First-principles data

zirconium diboride in No. 191, substitutional Fe impurity at the Zr site
functional: r2SCAN
partial charge on iron from Bader analysis: 0.88 e
magnetic moment on the Fe atom: 3.25 μB
defect relaxation volume: -4.4 Å³
closest Fe-B contact: 2.52 Å
closest Fe-Zr contact: 3.14 Å